DFT results

When SnAgBaNaS4 in I-4 is calculated with WC, the formation energy is -1.0 eV/atom.
We ran GGA-PBEsol on AuNaCl4 in C2/c and found that its formation energy is -0.9 eV/atom.
When Zn3P2O8 in P-1 is calculated with GGA-PBEsol, the formation energy is -2.0 eV/atom. Experimentally, Zn3P2O8 (phase not stated) has a formation enthalpy of -2892 kJ/mol (298 K).
When HfSiC2 in Pmm2 is calculated with GGA-PBEsol, the formation energy is 0.4 eV/atom.
We ran MS0 on Pt5FeZn4 in P4/mmm (remark: doubtful: it includes the strain energy of another functional's geometry) and found that its formation energy is -0.5 eV/atom.
When Sc2Se2Te in Immm is calculated with PET-OMat-S (machine-learned potential), the formation energy is -1.5 eV/atom.
When Pt3AuGa4 in P4/mmm is calculated with PET-OMAD-S (machine-learned potential) (remark: doubtful: it relaxed to a cell whose proportions differ from the given one's by over 8%), the formation energy is -0.4 eV/atom.
We ran r²SCAN on PbCo2Mn in Fm-3m and found that its formation energy is 0.2 eV/atom.